Calculated properties

## V-doped 2H-WS2 (P63/mmc) with 3.12% of W sites substituted (5.7×10²⁰ cm⁻³), bulk layered material, ordered neutral dopants, lattice constants fixed at pristine r2SCAN+rVV10 values, SOC neglected
r2SCAN on r2SCAN+rVV10 geometries results
remark: not checked against measurements
Ec(0.25 of K→H) − E_CBM in the undoped host: 0.168 eV
Δ(E_valley − E_CBM) on doping for the conduction valley at fraction 0.25 from K toward H: -0.031 eV

## Sn-doped 2H-WS2 (P63/mmc) with 4.17% of W sites substituted (7.7×10²⁰ cm⁻³), bulk layered material, ordered neutral dopants, lattice constants fixed at pristine r2SCAN+rVV10 values, SOC neglected
r2SCAN on r2SCAN+rVV10 geometries results
remark: not checked against measurements; its carriers are neither clearly free nor bound
Ec(0.25 of K→H) − E_CBM in the undoped host: 0.168 eV
Δ(E_valley − E_CBM) on doping for the conduction valley at fraction 0.25 from K toward H: -0.037 eV

## 2H-WSe2 (P63/mmc) with O on 1% of the Se sites (3.2×10²⁰ cm⁻³), bulk layered crystal, periodic array of neutral dopants, at the undoped r2SCAN+rVV10 lattice, no spin-orbit coupling
LAK on r2SCAN+rVV10 geometries results
remark: not checked against measurements
Ec(0.25 of K→H) − E_CBM in the undoped host: 0.261 eV
Δ(E_valley − E_CBM) on doping for the conduction valley at fraction 0.25 from K toward H: -0.022 eV
undoped-host depth of the valence-band extremum at K below the valence-band edge: 0.222 eV
Δ(E_VBM − E_K) of the valence valley at K on doping: 0.032 eV